DFT results

Mg7Ti [Fm-3m]
functional: MACE-MPA-0 (machine-learned potential)
formation enthalpy: 0.10 eV per atom

Ag2CoCu [R3m]
functional: PBEsol
remark: doubtful: it includes the strain energy of another functional's geometry
formation enthalpy: 0.28 eV per atom

SSeZr [P3m1]
functional: r2SCAN+rVV10
remark: doubtful: it includes the strain energy of another functional's geometry
formation enthalpy: -1.72 eV per atom

Cl2P2PtZr [Pm]
functional: vdW-DF-cx
remark: doubtful: it includes the strain energy of another functional's geometry
formation enthalpy: -0.96 eV per atom

AlTe8V4 [F-43m]
functional: PBE
formation enthalpy: -0.36 eV per atom

1T-NbTe2 [P-3m1]
functional: PBE+D3(BJ)
formation enthalpy: -0.42 eV per atom

Ge3Hf3N8 [P-6]
functional: LDA
remark: doubtful: it includes the strain energy of another functional's geometry
formation enthalpy: -0.98 eV per atom

ordered InAs0.6Sb0.4 [I-4m2]
functional: MACE-MPA-0 (machine-learned potential)
formation enthalpy: -0.18 eV per atom

NbO8Ti2W [Imm2]
functional: PBE
formation enthalpy: -2.60 eV per atom

CuO6Sn5 [Cm]
functional: MACE-MPA-0 (machine-learned potential)
formation enthalpy: -1.29 eV per atom

AuCl3CsCu [Ama2]
functional: PBE
formation enthalpy: -0.87 eV per atom

AgAl3 [C2/m], initial space group P-1
functional: r2SCAN
remark: doubtful: it includes the strain energy of another functional's geometry
formation enthalpy: 0.02 eV per atom